Simulation summary

crystal; symmetry; theory; hole mass (harmonic mean over directions) [m_e]; shear modulus (Hill average) [GPa]; Young's modulus (Hill average) [GPa]; elastic constant C11 [GPa]; elastic constant C12 [GPa]
GeSi9; I-4, no. 82; GFN1-xTB (tight binding); 0.281; 45.46; 115.2; 134.8; 52.05